First-principles data

| formula | space group | case | method | result | expt. |
|---|---|---|---|---|---|
| Ga5RuY | P4/mmm, tetragonal | - | r2SCAN-L | near-Fermi-level density of states (DOS, window half-width ≈ 0.4 eV) 0.340 states/eV per atom | - |
| ordered Mg0.5Hg0.5I (11-20) | R-3m, rhombohedral | 6.1 Å film | AM05 | EA 2.33 eV | - |
| ordered AuBr0.5I0.5 | P42cm, tetragonal | two-dimensional structure, 1 layer | PET-OMat-S+D3(BJ) (machine-learned potential) | cleaving energy 0.32 J/m^2 | - |
| Sn5SrTe6 (010) | C2/m, monoclinic | 13.5 Å film | HSE | EA 4.14 eV | - |
| PtNi3Si4 | P21/m | (010) surface, 3.4 Å film | GGA-PBEsol | E_surf 1.66 J/m^2 | - |
| wurtzite AlAs | P63mc, hexagonal | - | r²SCAN | onset of the high-absorption region (α ≥ 10/μm) 3.341 eV; reflectance R at λ = 589 nm 27.51 %; optical constant n at 589 nm 3.206; extinction coefficient k at 589 nm 0.000; optical constant n at 193 nm 1.490; extinction coefficient k at 193 nm 2.888 | AlAs (F-43m): refractive index 3.18 (near the band-gap wavelength) |
| Y6As2SbBi3 | P-1, triclinic | V_{Y}^{0} defect (next to 3 As and 3 Bi), 36-atom cell, from the pure elements | MACE-MPA-0 (machine-learned potential) | formation energy 3.88 eV | - |
| B4P3As (11-20) | P3m1, trigonal | 6.5 Å film | PET-MAD-S 1.6+D3(BJ) (machine-learned potential) | E_surf 1.93 J/m^2 | - |
| Ag2Au | Immm, orthorhombic | - | r²SCAN | cell volume per atom 17.3 Å3/atom | - |
| ZrHf2ScN4 | P2/m, monoclinic | Hf_{Sc}^{0} defect, 32-atom cell | GGA-PBEsol | near-Fermi-level density of states (DOS, window half-width ≈ 0.4 eV) 0.288 states/eV per atom | - |
| FeKFCl2 | P4/mmm, tetragonal | Br_{F} defect, 1 in 6 | GGA-PBEsol | substitution energy 2.79 eV | - |
| GaZr2C (10-10) | P63/mmc, hexagonal | 14.3 Å film | r²SCAN | electron work function 3.72 eV | - |